When the (110) surface of Na2PaI6 (Pnnm) (slab: large) is calculated with the study of adsorption in HSE06 (starting from r2SCAN+rVV10's structures), the HSE06 adsorption energy of CO is -0.01 eV.
When CuMgGaSe3(010) (Cc) (slab: large) is calculated with the study of adsorption in HSE06 (starting from r2SCAN's structures), the HSE06 adsorption energy of CO is -0.47 eV.
We ran the study of adsorption in HSE06 (starting from r2SCAN's structures) on the (001) surface of Ba3In2O6 (I4/mmm) (slab: large) and found that its HSE06 adsorption energy of CO is -0.61 eV.
When BaSc2Te4(130) (Cmcm) is calculated with the study of adsorption in HSE06 (starting from r2SCAN's structures), the HSE06 adsorption energy of CO is -0.59 eV.